* Ni7Cu2 (space group P-62m): HSE density of states N(E) averaged over approximately E_F ± 0.2 eV 0.421 states/eV per atom, spin polarization near the Fermi level -39.57 %, largest local spin magnetic moment μ_spin 1.007 μB
* GeSiC (space group Ima2), at 9 GPa: r2SCAN+D3(BJ) density of states N(E) averaged over approximately E_F ± 0.2 eV 0.329 states/eV per atom
* Os8Al (space group I4/mmm), on the lattice of Fe8Al: GGA-PBEsol density of states N(E) averaged over approximately E_F ± 0.2 eV 0.878 states/eV per atom
* Rh4AgCu (space group Amm2): HSE density of states N(E) averaged over approximately E_F ± 0.2 eV 0.862 states/eV per atom
* CoRh2Pd2 (space group I4/mmm), on the lattice of CoPt2Pd2: optPBE-vdW density of states N(E) averaged over approximately E_F ± 0.2 eV 1.727 states/eV per atom, spin polarization near the Fermi level 2.73 %, largest local spin magnetic moment μ_spin 1.926 μB
* Ba2IrO6 (space group Fm-3m), +4.5% biaxial strain in the (110) plane, other dimensions held: r²SCAN density of states N(E) averaged over approximately E_F ± 0.2 eV 0.729 states/eV per atom, strain energy per atom 24.24 meV/atom, average of the two in-plane principal stresses (tension taken as positive) 5.030 GPa
* PdAg2Se (space group Cmcm), -2.25% biaxial strain in the (001) plane, other dimensions held: r²SCAN density of states N(E) averaged over approximately E_F ± 0.2 eV 0.118 states/eV per atom, strain energy per atom 12.71 meV/atom, average of the two in-plane principal stresses (tension taken as positive) -5.195 GPa
* Mn2SbBi (space group R-3m): SOGGA density of states N(E) averaged over approximately E_F ± 0.2 eV 0.568 states/eV per atom, Fermi velocity averaged over the Fermi surface 5.449 10⁵ m/s, spin polarization near the Fermi level -15.17 %, largest local spin magnetic moment μ_spin 3.641 μB
* Nb3TeSe (space group Cmcm): r2SCAN+D3(BJ) (remark: doubtful) density of states N(E) averaged over approximately E_F ± 0.2 eV 0.461 states/eV per atom
* Gd2Pd6In (space group P-3m1): EV93 (remark: doubtful) density of states N(E) averaged over approximately E_F ± 0.2 eV 0.375 states/eV per atom
* Sr2Co3Ag4 (space group Fmmm): GGA-PBEsol (remark: not the ground state) density of states N(E) averaged over approximately E_F ± 0.2 eV 0.725 states/eV per atom, spin polarization near the Fermi level -58.58 %, largest local spin magnetic moment μ_spin 1.506 μB
* TaS2 (tantalum disulfide) (space group R-3m): r2SCAN+D3(BJ) density of states N(E) averaged over approximately E_F ± 0.2 eV 0.511 states/eV per atom
* TiV2Mo (space group Immm): r²SCAN density of states N(E) averaged over approximately E_F ± 0.2 eV 1.294 states/eV per atom, Fermi velocity averaged over the Fermi surface 3.065 10⁵ m/s, Hill-averaged shear modulus G_H 58.64 GPa, Young's modulus (Voigt–Reuss–Hill average) 158.7 GPa, isotropic Poisson ratio (VRH) 0.353, polycrystalline longitudinal sound velocity 6.104 km s⁻¹
* NiAgGa4 (space group P4/mmm): GGA-PBEsol density of states N(E) averaged over approximately E_F ± 0.2 eV 0.353 states/eV per atom
* Rh3ReAs4 (space group Pm), +2% biaxial strain in the (001) plane: r²SCAN density of states N(E) averaged over approximately E_F ± 0.2 eV 0.553 states/eV per atom, strain energy per atom 10.32 meV/atom, average of the two in-plane principal stresses (tension taken as positive) 4.965 GPa
* AuNiSn (space group P-62m), -0.8% biaxial strain in the (11-20) plane: HSE density of states N(E) averaged over approximately E_F ± 0.2 eV 0.406 states/eV per atom